Calculated properties

| Crystal | Space group | Case | Method | Remark | Highest zone-center phonon [cm-1] |
|---|---|---|---|---|---|
| Cu$_2$Pt | No. 225 | cell parameters taken from PtAl$_2$ | MACE-MPA-0 (machine-learned potential) | without LO-TO splitting | 156 |
| MgCa$_4$ | No. 87 | - | PBEsol | without LO-TO splitting | 183 |